Relaxed structures from a DFT study of interstitial H near the interface of pseudomorphic Al0.25Ga0.75As on GaAs(001)

They can include metastable forms and reference structures, such as a clean host or a free molecule. Learned potentials proposed many of the starting structures, and made any amorphous part.

A periodic cell (Al12As96Ga84H, charge -1), relaxed in r2SCAN:
193
Lattice="11.3359 0 0 0 11.3359 0 0 0 34.0223" pbc="T T T"
As 1.4 1.411 0.693
As 7.079 1.415 0.699
As 4.245 4.246 0.711
As 9.912 4.248 0.697
As 1.408 7.08 0.704
As 7.075 7.072 0.693
As 4.25 9.921 0.704
As 9.91 9.917 0.711
Ga 2.824 0 2.111
Ga 8.492 0 2.118
Ga 5.664 2.827 2.118
Ga 11.329 2.832 2.112
Ga 2.829 5.667 2.119
Ga 8.496 5.665 2.112
Ga 5.664 8.495 2.111
Ga 11.332 8.5 2.119
As 4.244 1.413 3.537
As 9.914 1.416 3.537
As 1.41 4.249 3.536
As 7.08 4.25 3.537
As 4.247 7.084 3.538
As 9.913 7.082 3.536
As 1.413 9.919 3.538
As 7.077 9.915 3.537
Ga 2.83 2.834 4.949
Ga 8.498 8.502 4.949
Ga 11.332 0.001 4.95
Ga 8.499 2.835 4.95
Ga 5.665 5.668 4.95
Ga 11.331 5.667 4.95
Ga 2.832 8.503 4.951
Ga 5.661 11.333 4.95
As 1.414 1.418 6.371
As 7.081 1.417 6.368
As 4.248 4.252 6.37
As 9.916 4.251 6.371
As 1.414 7.085 6.369
As 7.082 7.086 6.371
As 4.248 9.919 6.373
As 9.916 9.919 6.37
Ga 2.832 0.003 7.787
Ga 8.5 0.002 7.784
Ga 5.667 2.836 7.784
Ga 11.335 2.836 7.786
Ga 2.833 5.67 7.785
Ga 8.501 5.67 7.786
Ga 5.667 8.504 7.787
Ga 11.335 8.504 7.785
As 4.25 1.42 9.204
As 9.918 1.42 9.203
As 1.416 4.254 9.204
As 7.084 4.253 9.203
As 4.25 7.088 9.204
As 9.918 7.088 9.204
As 1.416 9.921 9.204
As 7.085 9.922 9.204
Ga 0.001 0.005 10.62
Ga 5.669 0.005 10.621
Ga 2.835 2.839 10.621
Ga 8.503 2.838 10.621
Ga 0.001 5.673 10.621
Ga 5.669 5.672 10.62
Ga 2.835 8.507 10.621
Ga 8.503 8.507 10.621
As 1.418 1.422 12.036
As 7.087 1.422 12.037
As 4.253 4.257 12.037
As 9.92 4.256 12.037
As 1.419 7.09 12.037
As 7.087 7.089 12.036
As 4.253 9.924 12.037
As 9.921 9.924 12.037
Ga 2.837 0.007 13.456
Ga 8.506 0.007 13.456
Ga 0.003 2.841 13.456
Ga 5.671 2.842 13.456
Ga 2.838 5.675 13.456
Ga 8.505 5.675 13.456
Ga 0.004 8.51 13.456
Ga 5.672 8.508 13.456
As 4.253 1.426 14.869
As 9.923 1.425 14.871
As 1.422 4.258 14.869
As 7.089 4.258 14.871
As 4.255 7.093 14.871
As 9.922 7.093 14.869
As 1.422 9.927 14.871
As 7.091 9.925 14.869
Ga 0.007 0.01 16.291
Ga 5.674 0.01 16.284
Ga 2.839 2.844 16.294
Ga 8.507 2.842 16.294
Ga 0.006 5.678 16.288
Ga 5.674 5.678 16.291
Ga 2.84 8.512 16.294
Ga 8.508 8.511 16.294
As 1.422 1.427 17.705
As 7.087 1.423 17.702
As 4.258 4.263 17.704
As 9.927 4.263 17.701
As 1.422 7.093 17.702
As 7.091 7.094 17.705
As 4.262 9.933 17.699
As 9.927 9.93 17.704
Ga 2.848 0.013 19.125
Ga 8.508 0.009 19.125
Ga 0.005 2.848 19.127
Ga 5.673 2.843 19.125
Ga 2.842 5.681 19.127
Ga 8.512 5.677 19.127
Ga 0.009 8.513 19.127
Ga 5.677 8.519 19.125
As 4.256 1.434 20.544
As 9.92 1.431 20.536
As 1.426 4.262 20.541
As 7.095 4.256 20.536
As 4.257 7.106 20.534
As 9.926 7.098 20.541
As 1.434 9.929 20.534
As 7.099 9.928 20.544
Al 0.019 0.021 21.944
Al 5.684 5.691 21.943
Al 5.678 0.014 21.959
Ga 2.829 2.841 21.98
Ga 8.507 2.843 21.975
Al 0.012 5.684 21.96
Ga 2.854 8.526 21.975
Ga 8.505 8.501 21.98
As 1.42 1.41 23.381
As 7.089 1.426 23.388
As 4.26 4.289 23.352
As 9.932 4.268 23.374
As 1.428 7.1 23.377
As 7.075 7.091 23.381
As 4.272 9.944 23.378
As 9.952 9.932 23.352
Ga 2.884 0.017 24.846
Ga 8.556 0.014 24.786
Ga 0.011 2.842 24.793
Ga 5.678 2.893 24.786
Ga 2.851 5.688 24.806
Ga 8.506 5.683 24.793
Ga 0.016 8.523 24.806
Ga 5.68 8.555 24.846
As 9.928 1.442 26.224
As 4.226 1.55 26.192
As 1.409 4.277 26.211
As 7.107 4.264 26.224
As 4.262 7.096 26.227
As 9.941 7.081 26.211
As 1.425 9.934 26.227
As 7.212 9.898 26.192
H 4.4 10.076 26.32
Al 5.36 11.033 27.312
Al 0.002 0.009 27.629
Ga 2.825 2.893 27.646
Al 5.673 5.674 27.629
Al 11.32 5.656 27.637
Ga 8.556 8.497 27.646
Ga 8.434 2.77 27.671
Ga 2.861 8.533 27.654
As 6.934 1.27 28.913
As 9.891 4.227 29.04
As 1.403 7.075 29.045
As 1.424 1.424 29.051
As 4.265 4.271 29.07
As 7.088 7.096 29.052
As 9.935 9.937 29.07
As 4.225 9.896 29.16
Ga 8.436 0.031 30.403
Ga 5.695 2.772 30.403
Ga 2.817 0.008 30.509
Ga 11.322 2.828 30.461
Ga 2.822 5.673 30.47
Ga 8.492 5.658 30.462
Ga 0.001 8.494 30.469
Ga 5.672 8.489 30.509
As 4.253 1.431 31.896
As 9.889 1.404 31.865
As 1.407 4.245 31.889
As 7.068 4.225 31.865
As 4.242 7.068 31.911
As 9.91 7.079 31.889
As 1.396 9.914 31.911
As 7.095 9.925 31.896
Ga 2.829 2.835 33.304
Ga 8.495 2.831 33.288
Al 5.662 5.64 33.295
Al 11.329 5.665 33.297
Ga 2.83 8.502 33.311
Ga 8.499 8.5 33.304
Al 5.663 11.334 33.296
Al 11.304 11.334 33.295

A periodic cell (Al12As96Ga84H, charge -1), relaxed in r2SCAN:
193
Lattice="11.3359 0 0 0 11.3359 0 0 0 34.0223" pbc="T T T"
As 1.42 1.425 0.712
As 7.089 1.423 0.697
As 4.265 4.26 0.693
As 9.922 4.256 0.7
As 1.416 7.085 0.705
As 7.091 7.09 0.712
As 4.258 9.927 0.704
As 9.926 9.934 0.693
Ga 2.837 0.003 2.119
Ga 8.505 0.006 2.112
Ga 0.001 2.843 2.119
Ga 5.672 2.839 2.112
Ga 2.842 5.67 2.112
Ga 8.51 5.671 2.119
Ga 0.001 8.511 2.112
Ga 5.67 8.506 2.119
As 4.255 1.422 3.537
As 9.921 1.421 3.537
As 1.422 4.258 3.537
As 7.087 4.255 3.537
As 4.253 7.088 3.539
As 9.924 7.091 3.537
As 1.418 9.922 3.539
As 7.088 9.925 3.537
Ga 2.835 2.837 4.95
Ga 8.503 8.505 4.95
Ga 0 0.003 4.951
Ga 5.67 0.003 4.95
Ga 8.502 2.836 4.95
Ga 0.004 5.673 4.95
Ga 5.669 5.67 4.951
Ga 2.834 8.503 4.951
As 1.417 1.419 6.37
As 7.085 1.419 6.371
As 4.251 4.253 6.371
As 9.92 4.254 6.369
As 1.418 7.087 6.373
As 7.085 7.087 6.37
As 4.252 9.921 6.369
As 9.919 9.921 6.371
Ga 2.833 0 7.785
Ga 8.501 0 7.786
Ga 5.667 2.834 7.786
Ga 11.335 2.835 7.785
Ga 2.833 5.668 7.787
Ga 8.501 5.668 7.785
Ga 5.667 8.502 7.785
Ga 11.334 8.503 7.787
As 4.249 1.416 9.204
As 9.917 1.417 9.203
As 1.415 4.25 9.204
As 7.084 4.251 9.203
As 4.249 7.085 9.204
As 9.917 7.084 9.204
As 1.415 9.919 9.204
As 7.083 9.918 9.204
Ga 2.83 2.831 10.621
Ga 8.498 2.832 10.621
Ga 5.665 5.666 10.62
Ga 11.332 5.666 10.621
Ga 2.83 8.5 10.621
Ga 8.498 8.5 10.621
Ga 5.664 11.334 10.621
Ga 11.332 11.334 10.62
As 1.413 1.414 12.037
As 7.081 1.414 12.037
As 4.247 4.248 12.037
As 9.915 4.248 12.038
As 1.413 7.082 12.037
As 7.08 7.082 12.037
As 4.247 9.916 12.038
As 9.915 9.917 12.037
Ga 5.662 2.83 13.457
Ga 11.33 2.829 13.456
Ga 2.828 5.663 13.456
Ga 8.495 5.664 13.456
Ga 5.662 8.497 13.457
Ga 11.33 8.498 13.456
Ga 2.827 11.331 13.457
Ga 8.496 11.332 13.457
As 4.244 1.412 14.87
As 9.912 1.412 14.871
As 1.412 4.244 14.869
As 7.079 4.246 14.871
As 4.244 7.08 14.871
As 9.91 7.081 14.869
As 1.41 9.913 14.871
As 7.079 9.913 14.87
Ga 2.826 2.826 16.294
Ga 8.495 2.828 16.294
Ga 5.659 5.66 16.292
Ga 11.327 5.66 16.285
Ga 2.825 8.494 16.294
Ga 8.493 8.496 16.294
Ga 5.659 11.329 16.289
Ga 11.327 11.328 16.292
As 1.407 1.407 17.704
As 7.074 1.408 17.701
As 4.243 4.244 17.706
As 9.914 4.248 17.702
As 1.404 7.073 17.7
As 7.074 7.077 17.704
As 4.244 9.913 17.703
As 9.91 9.913 17.706
Ga 5.66 2.823 19.128
Ga 11.328 2.827 19.126
Ga 2.818 5.657 19.125
Ga 8.493 5.661 19.126
Ga 5.656 8.493 19.128
Ga 11.324 8.487 19.126
Ga 2.824 11.325 19.128
Ga 8.489 11.329 19.128
As 4.239 1.408 20.541
As 9.906 1.415 20.536
As 1.409 4.236 20.545
As 7.081 4.239 20.536
As 4.231 7.077 20.535
As 9.902 7.079 20.545
As 1.407 9.9 20.535
As 7.075 9.908 20.541
Al 5.646 5.65 21.944
Al 11.316 11.316 21.944
Ga 2.836 2.83 21.981
Ga 8.494 2.828 21.976
Al 11.323 5.656 21.959
Ga 2.811 8.481 21.975
Ga 8.496 8.506 21.981
Al 5.653 11.323 21.961
As 1.405 1.382 23.353
As 7.069 1.403 23.375
As 9.911 4.245 23.388
As 4.245 4.26 23.382
As 1.393 7.062 23.378
As 7.048 7.075 23.353
As 4.237 9.907 23.377
As 9.926 9.915 23.382
Ga 5.654 2.829 24.793
Ga 11.323 2.778 24.786
Ga 2.781 5.654 24.846
Ga 8.444 5.657 24.786
Ga 5.648 8.484 24.807
Ga 11.32 8.451 24.846
Ga 2.814 11.318 24.807
Ga 8.495 11.324 24.793
As 4.256 1.394 26.211
As 9.894 1.407 26.225
As 1.439 4.122 26.192
As 7.073 4.228 26.225
As 4.24 7.072 26.228
As 9.788 7.109 26.192
As 1.403 9.91 26.228
As 7.06 9.925 26.211
H 1.262 6.933 26.321
Al 0.304 5.974 27.313
Al 5.681 0.015 27.638
Ga 2.84 2.779 27.647
Al 5.663 5.662 27.629
Ga 8.444 8.51 27.647
Al 11.328 11.333 27.629
Ga 8.567 2.901 27.672
Ga 2.804 8.474 27.655
As 10.068 4.401 28.913
As 7.11 1.444 29.04
As 4.262 9.932 29.046
As 1.4 1.4 29.071
As 4.241 4.247 29.052
As 7.066 7.07 29.071
As 9.913 9.911 29.052
As 1.44 7.11 29.161
Ga 11.306 2.899 30.403
Ga 8.566 5.64 30.403
Ga 8.509 0.013 30.462
Ga 5.679 2.842 30.462
Ga 2.848 5.663 30.509
Ga 5.664 8.513 30.47
Ga 11.329 8.518 30.509
Ga 2.843 11.334 30.47
As 4.258 1.425 31.889
As 9.933 1.446 31.866
As 1.412 4.24 31.896
As 7.112 4.267 31.866
As 4.269 7.093 31.911
As 9.906 7.082 31.896
As 1.423 9.939 31.911
As 7.091 9.927 31.889
Al 0.003 0.031 33.295
Al 5.672 0.006 33.297
Ga 2.837 2.836 33.304
Ga 8.506 2.84 33.288
Al 0.003 5.672 33.296
Al 5.697 5.673 33.295
Ga 2.835 8.505 33.312
Ga 8.502 8.506 33.304

A periodic cell (Al12As96Ga84H, charge +1), relaxed in r2SCAN:
193
Lattice="11.3359 0 0 0 11.3359 0 0 0 34.0223" pbc="T T T"
As 1.421 1.422 0.711
As 7.09 1.423 0.713
As 4.262 4.262 0.714
As 9.927 4.261 0.71
As 1.421 7.092 0.715
As 7.089 7.088 0.71
As 4.26 9.929 0.711
As 9.933 9.93 0.716
Ga 2.839 0.006 2.133
Ga 8.508 0.006 2.134
Ga 0.004 2.84 2.132
Ga 5.674 2.84 2.135
Ga 2.839 5.674 2.135
Ga 8.506 5.673 2.133
Ga 0.008 8.51 2.138
Ga 5.673 8.507 2.132
As 4.256 1.422 3.543
As 9.925 1.422 3.544
As 1.421 4.257 3.543
As 7.089 4.257 3.545
As 4.257 7.09 3.544
As 9.924 7.089 3.543
As 1.423 9.926 3.546
As 7.089 9.925 3.543
Ga 0.003 0.005 4.961
Ga 5.671 0.003 4.96
Ga 2.837 2.838 4.959
Ga 8.505 2.838 4.96
Ga 0.003 5.672 4.96
Ga 5.671 5.672 4.961
Ga 2.838 8.506 4.96
Ga 8.505 8.505 4.959
As 1.42 1.421 6.372
As 7.088 1.42 6.371
As 4.253 4.254 6.371
As 9.921 4.254 6.372
As 1.419 7.088 6.371
As 7.088 7.088 6.372
As 4.254 9.922 6.372
As 9.921 9.922 6.371
Ga 2.835 0.002 7.786
Ga 8.503 0.001 7.786
Ga 0.001 2.836 7.786
Ga 5.669 2.835 7.786
Ga 2.835 5.669 7.786
Ga 8.503 5.669 7.786
Ga 0.001 8.503 7.786
Ga 5.669 8.503 7.786
As 4.251 1.418 9.2
As 9.919 1.418 9.2
As 1.417 4.252 9.2
As 7.085 4.252 9.2
As 4.251 7.086 9.2
As 9.919 7.086 9.2
As 1.417 9.92 9.2
As 7.085 9.92 9.2
Ga 5.667 -0.001 10.612
Ga 11.335 -0.001 10.612
Ga 2.833 2.833 10.612
Ga 8.501 2.833 10.612
Ga 5.666 5.667 10.612
Ga 11.334 5.667 10.612
Ga 2.832 8.501 10.613
Ga 8.5 8.501 10.612
As 1.415 1.416 12.028
As 7.083 1.416 12.028
As 9.917 4.25 12.028
As 4.249 4.25 12.028
As 1.414 7.083 12.027
As 7.083 7.084 12.028
As 4.249 9.918 12.028
As 9.916 9.918 12.027
Ga 5.664 2.831 13.438
Ga 11.332 2.831 13.439
Ga 2.83 5.665 13.438
Ga 8.498 5.665 13.438
Ga 5.664 8.499 13.439
Ga 11.33 8.497 13.437
Ga 2.831 11.334 13.439
Ga 8.498 11.333 13.438
As 4.247 1.415 14.857
As 9.914 1.414 14.857
As 1.413 4.247 14.857
As 7.081 4.247 14.856
As 4.246 7.082 14.857
As 9.913 7.081 14.858
As 1.412 9.914 14.852
As 7.081 9.915 14.857
Ga 2.829 2.831 16.268
Ga 8.495 2.828 16.267
Ga 5.662 5.662 16.262
Ga 11.329 5.661 16.264
Ga 2.825 8.498 16.264
Ga 8.494 8.496 16.268
Ga 5.665 11.333 16.264
Ga 11.331 11.328 16.26
As 1.41 1.407 17.68
As 7.078 1.412 17.688
As 4.249 4.248 17.687
As 9.913 4.245 17.686
As 1.408 7.077 17.684
As 7.074 7.076 17.685
As 4.243 9.917 17.68
As 9.914 9.915 17.683
Ga 2.834 0.002 19.091
Ga 5.663 2.83 19.099
Ga 11.326 2.816 19.086
Ga 2.827 5.664 19.093
Ga 8.488 5.656 19.093
Ga 5.649 8.493 19.084
Ga 11.324 8.491 19.088
Ga 8.498 11.331 19.093
As 4.245 1.415 20.526
As 9.911 1.41 20.527
As 1.416 4.226 20.503
As 7.078 4.243 20.528
As 4.239 7.081 20.524
As 9.906 7.076 20.516
As 1.411 9.914 20.506
As 7.061 9.917 20.502
Ga 2.831 2.832 21.94
Ga 8.493 2.824 21.942
Al 11.318 5.623 21.893
Al 5.655 5.662 21.932
Ga 2.829 8.52 21.919
Ga 8.451 8.483 21.9
Al 0.013 11.331 21.917
Al 5.665 11.335 21.93
As 1.432 7.027 23.31
As 9.862 9.943 23.312
As 1.404 1.415 23.361
As 7.076 1.409 23.366
As 9.915 4.243 23.361
As 4.247 4.254 23.366
As 7.066 7.074 23.362
As 4.255 9.914 23.358
Ga 11.023 8.197 24.483
Ga 2.911 0.076 24.741
Ga 8.476 0.002 24.808
Ga 5.676 2.845 24.782
Ga 11.33 2.832 24.787
Ga 2.831 5.646 24.809
Ga 8.462 5.628 24.772
Ga 5.664 8.497 24.787
H 0.762 9.21 25.585
As 4.277 1.448 26.229
As 9.913 1.419 26.209
As 1.414 4.237 26.215
As 7.077 4.241 26.224
As 9.862 7.038 26.239
As 4.249 7.085 26.21
As 7.07 9.916 26.214
As 1.65 10.14 26.433
Al 5.682 0.012 27.642
Ga 8.507 2.839 27.649
Al 0.021 5.658 27.634
Al 5.671 5.674 27.635
Al 11.302 0.082 27.713
Ga 2.844 2.851 27.655
Ga 2.926 8.471 27.736
Ga 8.481 8.525 27.651
As 7.091 1.423 29.061
As 1.433 1.451 29.094
As 4.263 4.267 29.061
As 9.93 4.265 29.055
As 1.413 7.086 29.061
As 7.086 7.086 29.058
As 4.302 9.944 29.103
As 9.924 9.922 29.061
Ga 2.845 0.011 30.507
Ga 8.507 0.009 30.49
Ga 5.676 2.843 30.487
Ga 0.005 2.864 30.507
Ga 2.842 5.674 30.491
Ga 8.509 5.675 30.484
Ga 0.007 8.509 30.494
Ga 5.701 8.506 30.514
As 4.262 1.431 31.907
As 9.925 1.428 31.9
As 1.428 4.269 31.913
As 7.094 4.258 31.898
As 4.258 7.094 31.902
As 9.924 7.092 31.899
As 1.424 9.924 31.903
As 7.107 9.928 31.916
Al 0.006 0.009 33.319
Al 5.677 0.009 33.323
Ga 2.843 2.844 33.334
Ga 8.507 2.841 33.327
Al 0.005 5.681 33.324
Al 5.675 5.674 33.317
Ga 2.842 8.508 33.33
Ga 8.517 8.508 33.337

A periodic cell (Al12As96Ga84H, charge +1), relaxed in r2SCAN:
193
Lattice="11.3359 0 0 0 11.3359 0 0 0 34.0223" pbc="T T T"
As 1.406 1.422 0.706
As 7.077 1.421 0.704
As 4.249 4.264 0.711
As 9.914 4.258 0.704
As 1.405 7.089 0.708
As 7.071 7.087 0.712
As 4.247 9.93 0.708
As 9.914 9.93 0.706
Ga 2.826 0.008 2.13
Ga 8.495 0.007 2.13
Ga 5.663 2.839 2.13
Ga 11.328 2.841 2.13
Ga 2.828 5.677 2.133
Ga 8.497 5.673 2.13
Ga 5.659 8.508 2.133
Ga 11.328 8.509 2.13
As 4.247 1.421 3.538
As 9.914 1.421 3.539
As 1.411 4.257 3.538
As 7.08 4.256 3.538
As 4.245 7.091 3.542
As 9.914 7.089 3.538
As 1.411 9.925 3.538
As 7.079 9.925 3.538
Ga 5.663 0.004 4.957
Ga 11.331 0.005 4.957
Ga 2.829 2.839 4.955
Ga 8.497 2.838 4.956
Ga 5.664 5.672 4.957
Ga 11.332 5.672 4.957
Ga 2.828 8.508 4.957
Ga 8.497 8.506 4.955
As 1.414 1.42 6.366
As 7.082 1.42 6.367
As 4.248 4.253 6.367
As 9.916 4.254 6.367
As 1.413 7.088 6.367
As 7.082 7.088 6.367
As 4.248 9.922 6.367
As 9.916 9.921 6.366
Ga 2.831 0.003 7.783
Ga 8.499 0.002 7.782
Ga 5.666 2.836 7.782
Ga 11.334 2.836 7.782
Ga 2.832 5.67 7.782
Ga 8.5 5.67 7.782
Ga 5.665 8.504 7.782
Ga 11.333 8.504 7.783
As 4.25 1.417 9.195
As 9.918 1.417 9.195
As 1.416 4.252 9.195
As 7.084 4.251 9.195
As 4.25 7.085 9.195
As 9.918 7.085 9.195
As 1.416 9.919 9.195
As 7.084 9.919 9.195
Ga 0 0 10.609
Ga 5.668 0 10.608
Ga 2.834 2.834 10.608
Ga 8.502 2.834 10.609
Ga 0 5.668 10.608
Ga 5.668 5.668 10.608
Ga 2.833 8.502 10.609
Ga 8.502 8.502 10.608
As 1.418 1.415 12.023
As 7.086 1.415 12.023
As 4.253 4.249 12.022
As 9.92 4.25 12.023
As 1.418 7.083 12.023
As 7.087 7.083 12.022
As 4.253 9.918 12.023
As 9.92 9.917 12.023
Ga 0.002 2.832 13.434
Ga 5.67 2.832 13.435
Ga 2.836 5.665 13.434
Ga 8.504 5.666 13.435
Ga 0.002 8.5 13.435
Ga 5.671 8.5 13.434
Ga 2.836 11.334 13.435
Ga 8.504 11.334 13.434
As 9.922 1.414 14.85
As 4.255 7.08 14.848
As 4.254 1.414 14.852
As 1.421 4.246 14.851
As 7.089 4.247 14.851
As 9.922 7.082 14.852
As 1.421 9.915 14.851
As 7.089 9.915 14.851
Ga 2.837 2.83 16.264
Ga 8.506 2.829 16.262
Ga 0.004 5.663 16.259
Ga 5.672 5.664 16.259
Ga 2.84 8.495 16.259
Ga 8.506 8.498 16.265
Ga 0.003 11.333 16.259
Ga 5.673 11.332 16.259
As 1.419 1.409 17.68
As 7.09 1.409 17.678
As 4.258 4.248 17.68
As 9.926 4.246 17.678
As 1.424 7.077 17.676
As 7.088 7.078 17.68
As 4.259 9.911 17.676
As 9.926 9.917 17.68
Ga 0.003 2.827 19.09
Ga 5.675 2.828 19.085
Ga 2.838 5.66 19.089
Ga 8.508 5.661 19.085
Ga 0.012 8.498 19.082
Ga 5.675 8.497 19.089
Ga 2.838 11.323 19.081
Ga 8.509 11.333 19.091
As 4.258 1.401 20.5
As 9.925 1.411 20.519
As 1.425 4.24 20.514
As 7.096 4.24 20.511
As 4.254 7.082 20.512
As 9.935 7.078 20.5
As 1.424 9.912 20.515
As 7.095 9.911 20.514
Ga 2.836 2.802 21.908
Ga 8.509 2.827 21.931
Al 0.003 5.66 21.916
Al 5.675 5.661 21.906
Ga 2.84 8.496 21.924
Ga 8.533 8.5 21.908
Al 0.007 11.328 21.925
Al 5.676 11.333 21.916
As 7.088 1.404 23.349
As 4.269 4.214 23.313
As 9.932 4.248 23.348
As 1.411 7.083 23.346
As 7.121 7.067 23.314
As 4.253 9.925 23.346
As 1.419 1.405 23.355
As 9.931 9.917 23.355
Ga 2.79 5.579 24.686
Ga 5.756 8.546 24.687
Ga 2.859 0.018 24.774
Ga 0.001 2.828 24.769
Ga 5.678 2.821 24.764
Ga 8.515 5.658 24.764
Ga 11.317 8.477 24.774
Ga 8.508 11.334 24.769
As 4.464 6.871 25.961
As 4.249 1.435 26.203
As 9.91 1.426 26.193
As 1.413 4.245 26.204
As 7.112 4.224 26.187
As 9.901 7.086 26.203
As 7.09 9.923 26.205
As 1.373 9.963 26.179
H 3.573 7.756 26.838
Al 5.669 0.022 27.6
Al 11.301 0.035 27.628
Ga 2.828 2.837 27.634
Ga 8.51 2.826 27.632
Al 11.314 5.668 27.6
Ga 8.499 8.508 27.634
Al 5.736 5.599 27.655
Ga 2.523 8.813 27.956
As 1.403 1.426 29.049
As 7.074 1.418 29.045
As 4.242 4.26 29.049
As 9.918 4.262 29.045
As 7.076 7.094 29.048
As 9.91 9.933 29.049
As 1.353 7.056 29.103
As 4.28 9.983 29.103
Ga 8.49 0.01 30.476
Ga 2.814 0.052 30.519
Ga 5.664 2.842 30.475
Ga 11.326 2.845 30.476
Ga 2.846 5.67 30.501
Ga 8.494 5.672 30.474
Ga 5.666 8.489 30.501
Ga 11.283 8.521 30.519
As 4.25 1.447 31.912
As 9.909 1.426 31.888
As 1.408 4.257 31.893
As 7.08 4.256 31.889
As 4.242 7.094 31.909
As 9.889 7.085 31.912
As 1.407 9.928 31.899
As 7.078 9.927 31.893
Al 5.661 0.007 33.316
Al 11.323 0.013 33.314
Ga 8.496 2.84 33.319
Ga 2.823 2.852 33.334
Al 5.666 5.669 33.316
Al 11.329 5.674 33.316
Ga 2.821 8.514 33.332
Ga 8.484 8.513 33.334

A periodic cell (Al12As96Ga84H, net moment 1 μB), relaxed in r2SCAN:
193
Lattice="11.3359 0 0 0 11.3359 0 0 0 34.0223" pbc="T T T"
As 1.397 1.41 0.692
As 7.075 1.413 0.7
As 4.241 4.244 0.711
As 9.908 4.246 0.696
As 1.404 7.077 0.704
As 7.072 7.071 0.692
As 4.245 9.919 0.705
As 9.906 9.915 0.711
Ga 5.66 2.826 2.123
Ga 11.325 2.83 2.116
Ga 2.824 5.665 2.123
Ga 8.492 5.663 2.116
Ga 5.66 8.493 2.116
Ga 11.327 8.498 2.124
Ga 2.819 11.334 2.116
Ga 8.488 11.334 2.123
As 4.24 1.411 3.537
As 9.91 1.414 3.537
As 1.406 4.247 3.536
As 7.076 4.248 3.537
As 4.243 7.082 3.538
As 9.909 7.08 3.536
As 1.408 9.917 3.538
As 7.073 9.914 3.537
Ga 2.826 2.832 4.952
Ga 8.495 2.833 4.953
Ga 5.661 5.666 4.954
Ga 11.327 5.665 4.953
Ga 2.827 8.501 4.954
Ga 8.494 8.5 4.952
Ga 5.657 11.331 4.953
Ga 11.328 11.335 4.954
As 1.41 1.416 6.37
As 7.077 1.415 6.367
As 4.244 4.25 6.369
As 9.912 4.249 6.37
As 1.41 7.083 6.368
As 7.078 7.084 6.37
As 4.243 9.917 6.372
As 9.912 9.917 6.369
Ga 2.828 0.001 7.788
Ga 8.496 0 7.785
Ga 5.662 2.834 7.785
Ga 11.331 2.834 7.787
Ga 2.828 5.669 7.786
Ga 8.496 5.668 7.787
Ga 5.663 8.502 7.788
Ga 11.331 8.502 7.786
As 4.246 1.418 9.202
As 9.914 1.418 9.201
As 1.412 4.252 9.202
As 7.08 4.251 9.201
As 4.246 7.086 9.202
As 9.915 7.086 9.202
As 1.412 9.92 9.202
As 7.08 9.92 9.202
Ga 5.665 0.003 10.62
Ga 11.333 0.003 10.619
Ga 2.831 2.837 10.62
Ga 8.499 2.837 10.62
Ga 5.665 5.67 10.619
Ga 11.333 5.671 10.62
Ga 2.831 8.505 10.62
Ga 8.499 8.505 10.62
As 1.414 1.42 12.033
As 7.083 1.421 12.035
As 4.249 4.255 12.034
As 9.917 4.254 12.034
As 1.415 7.089 12.034
As 7.083 7.088 12.033
As 4.249 9.923 12.034
As 9.917 9.923 12.034
Ga 2.833 0.006 13.453
Ga 8.502 0.005 13.453
Ga -0.001 2.839 13.454
Ga 5.667 2.84 13.453
Ga 2.834 5.674 13.454
Ga 8.501 5.673 13.454
Ga 0 8.508 13.454
Ga 5.668 8.507 13.453
As 4.25 1.425 14.865
As 9.919 1.423 14.867
As 1.418 4.257 14.866
As 7.085 4.257 14.867
As 4.251 7.092 14.867
As 9.919 7.092 14.866
As 1.418 9.925 14.867
As 7.087 9.923 14.865
Ga 0.003 0.009 16.288
Ga 5.671 0.009 16.281
Ga 2.835 2.843 16.29
Ga 8.503 2.841 16.29
Ga 0.002 5.676 16.285
Ga 5.671 5.677 16.288
Ga 2.837 8.51 16.29
Ga 8.505 8.509 16.29
As 1.419 1.426 17.701
As 7.084 1.422 17.698
As 4.255 4.262 17.699
As 9.923 4.261 17.696
As 1.418 7.092 17.698
As 7.088 7.092 17.701
As 4.258 9.932 17.695
As 9.924 9.928 17.699
Ga 2.845 0.012 19.121
Ga 8.505 0.009 19.122
Ga 0.002 2.847 19.124
Ga 5.671 2.843 19.122
Ga 2.838 5.68 19.123
Ga 8.509 5.676 19.124
Ga 0.006 8.512 19.123
Ga 5.674 8.518 19.121
As 4.253 1.434 20.539
As 9.917 1.431 20.532
As 1.423 4.261 20.536
As 7.093 4.255 20.532
As 4.254 7.105 20.529
As 9.923 7.097 20.536
As 1.431 9.928 20.529
As 7.096 9.927 20.539
Al 0.018 0.02 21.941
Al 5.682 5.691 21.941
Al 5.676 0.014 21.956
Ga 2.827 2.84 21.977
Ga 8.504 2.842 21.972
Al 0.009 5.683 21.958
Ga 2.85 8.524 21.97
Ga 8.502 8.501 21.977
As 4.256 4.288 23.346
As 9.95 9.93 23.347
As 1.419 1.411 23.378
As 7.087 1.425 23.384
As 9.928 4.266 23.37
As 1.426 7.1 23.373
As 7.073 7.093 23.378
As 4.268 9.942 23.37
Ga 2.884 0.013 24.849
Ga 8.556 0.013 24.785
Ga 0.009 2.841 24.794
Ga 5.675 2.894 24.784
Ga 2.849 5.688 24.806
Ga 8.503 5.683 24.794
Ga 0.014 8.522 24.806
Ga 5.675 8.558 24.849
As 9.925 1.442 26.22
As 4.222 1.552 26.188
As 1.407 4.277 26.207
As 7.104 4.263 26.22
As 4.258 7.097 26.224
As 9.939 7.081 26.207
As 1.422 9.932 26.224
As 7.213 9.897 26.188
H 4.399 10.075 26.314
Al 5.355 11.03 27.312
Al -0.001 0.008 27.632
Al 5.67 5.673 27.632
Al 11.316 5.654 27.641
Ga 8.43 2.768 27.675
Ga 2.821 2.891 27.651
Ga 2.855 8.528 27.661
Ga 8.553 8.496 27.651
As 6.928 1.266 28.905
As 1.421 1.423 29.05
As 9.887 4.225 29.037
As 1.399 7.073 29.045
As 7.085 7.095 29.05
As 4.261 4.269 29.068
As 9.931 9.935 29.068
As 4.22 9.894 29.157
Ga 8.431 0.031 30.408
Ga 5.693 2.768 30.408
Ga 2.813 0.006 30.514
Ga 11.318 2.827 30.466
Ga 2.819 5.671 30.476
Ga 8.489 5.656 30.466
Ga 5.668 8.487 30.514
Ga 11.333 8.493 30.476
As 4.249 1.429 31.894
As 9.884 1.403 31.863
As 1.404 4.243 31.888
As 7.065 4.222 31.863
As 4.239 7.067 31.91
As 9.905 7.078 31.888
As 1.393 9.912 31.91
As 7.091 9.923 31.894
Ga 2.825 2.833 33.31
Ga 8.491 2.829 33.294
Al 5.659 5.638 33.299
Al 11.325 5.663 33.302
Ga 2.826 8.5 33.318
Ga 8.495 8.499 33.31
Al 5.658 11.332 33.301
Al 11.3 11.333 33.299
